(101) surface of α-cristobalite SiO2 with 4.9 Q³ silanols per nm², reaction O-InMe2* + glycol → O-InMe(OCH2CH2OH)* + CH4 (co-reactant's ligand exchange; following O-H* + InMe3 → O-InMe2* + CH4; the grafted In is bonded to one O and one OH of the surface), periodic cell with a 1.63 nm² cross section by r2SCAN+rVV10 (remark: includes a rearrangement of the surface) => ZPE contribution to the adsorption energy of the intact reactant 0.00 eV
reaction 5 Ti(CH3CH(CH3)O)4(g) + 9 SiH2Cl2(g) → Ti5Si3(s) + 6 SiHCl3(g) + 20 CH3C(CH3)O(g) + 16 H2(g) by ωB97M(2) with measured sublimation enthalpies and rev-vdW-DF2's formation energy of the solid (remark: the same calculation in ωB97M-V missed its lab check) => Δ_rH(298 K) 25.19 eV
hydroxylated α-Al2O3(0001) with a bridging OH density of 15.3 nm⁻², band of the bend of OH bonded to two Al (the 3rd highest in wavenumber of 4 such; one mode per cell) at the reacting site after the step O-SiMe3* + AlMe3 → O-AlMe2* + SiMe4 (earlier: SiMe3(NMe2) binds at O-H and loses NMe2 as HNMe2), lateral cell size 1.4 nm² by rev-vdW-DF2 (remark: not checked against measurements; the product may have lower forms; less sure, as it couples to atoms that were held) => integrated IR absorption intensity per cell, polarised along the surface normal 7.1 km/mol
O/Al(110) at a coverage of 1.1 atoms/nm², recoil ejection of AlO from the surface, collective kick of the AlO unit (shared ligands in) along the surface normal, outward, 6 Al–Al and 2 O–Al bonds to the surface, Al at −0.43 Å relative to the highest atom, 0.90 nm² cell, 0 K, one 6.105 eV trajectory, departing species = kicked atoms with ligands that went along, minus any shed by r2SCAN molecular dynamics => fragment magnetic moment from atomic-sphere integration, t = 9.97 fs 0.00 Bohr magnetons, fragment magnetic moment from atomic-sphere integration, t = 20.9 fs 0.00 Bohr magnetons, fragment magnetic moment from atomic-sphere integration, t = 34.32 fs 0.00 Bohr magnetons, fragment magnetic moment from atomic-sphere integration, t = 50.14 fs 0.00 Bohr magnetons, fragment magnetic moment from atomic-sphere integration, t = 64.28 fs 0.00 Bohr magnetons, fragment magnetic moment from atomic-sphere integration, t = 80.74 fs 0.00 Bohr magnetons
indium zinc oxide (amorphous, 1 In per 3 Zn), Zn atom (neighbours O at 1.93, 1.97, 2.06 and 2.09 Å; nearest metal Zn at 3.01 Å; 2.94 Å from the defect) at an O vacancy (charge +2; the missing O was bonded to 4 Zn; nearest metals Zn at 1.5 Å, Zn at 1.9 Å, Zn at 2.8 Å, Zn at 2.9 Å and Zn at 3.0 Å) by LAK on r2SCAN geometries (remark: such values missed their lab check; a learned potential made the glass; includes a lasting rearrangement of the glass) => ⁶⁷Zn quadrupolar coupling constant C_Q 22.5 MHz, electric field gradient asymmetry parameter 0.64
silicon-I, (Ni_i–Al_Si) defect complex, total magnetic moment 1 μB for q = 0 and 0 μB for q = -1 by HSE06 hybrid DFT (remark: such values missed their lab check) => structural relaxation energy of the q = 0 state from the atomic positions of the q = -1 state 0.12 eV, dimensionless Huang–Rhys coupling constant S for the defect relaxing in charge state 0 from its charge -1 geometry 9.8, effective phonon frequency ħΩ for charge state 0 in the 0/-1 configuration coordinate diagram 12 meV, structural relaxation energy of the q = -1 state from the atomic positions of the q = 0 state 0.11 eV, dimensionless Huang–Rhys coupling constant S for the defect relaxing in charge state -1 from its charge 0 geometry 9.5, effective phonon frequency ħΩ for charge state -1 in the 0/-1 configuration coordinate diagram 12 meV
SiF4/Ta(110), clean surface, molecular adsorption, coverage 0.81 nm⁻² by r2SCAN+rVV10 (remark: at best metastable, as a reacted form is lower in r2SCAN+rVV10) => closest bonding distance of adsorbate F to surface Ta 2.17 Å, largest Si-F bond length change upon adsorption 0.205 Å
amorphous Si3N4 slab bearing 4.3 NH2 and 4.3 NH per square nanometer of surface, etch step (*N)3Si(NH2) + HF(g) → (*N)3SiF + NH3(g) (HF replacing NH2, with a neighbouring group of the surface as the proton's relay), four-coordinate Si site, Si-N = 1.73/1.73/1.79/1.79 Å in the initial state, 1.73 Å bond dissociates, 1.16 nm² periodic cell by transition-state theory on rev-vdW-DF2//r2SCAN+rVV10 (remark: r2SCAN+rVV10 missed its lab check on barriers; a higher saddle may lie on the way; its edge-sharing tetrahedra may be unusually reactive; one patch of a glass that a learned potential made; one site of one small amorphous model; the surface is metastable, as it has a lower form) => log₁₀ of the barrier-crossing rate (s⁻¹ per free site) from the gas phase at 250 °C and 1 Torr -1.0, log₁₀ of the barrier-crossing rate (s⁻¹ per free site) from the gas phase at 600 °C and 1 Torr 0.0, log10 of the rate constant in s⁻¹ for passage from the adsorbed state through the TS at 25 °C -8.8, log10 of the rate constant in s⁻¹ for passage from the adsorbed state through the TS at 250 °C 0.0, log10 of the rate constant in s⁻¹ for passage from the adsorbed state through the TS at 600 °C 4.6